Calculated properties

Formula  Symmetry  Case  Theory  Remark  Result
Ga2Al2N3As  P3m1  Fe substituting for Ga (4-fold site), 1 in 8  DFT-PBE  doubtful  substitution energy 0.80 eV
WMoN2  P63/mmc  -  PET-OMat-S (machine-learned potential)  -  bulk modulus 369 GPa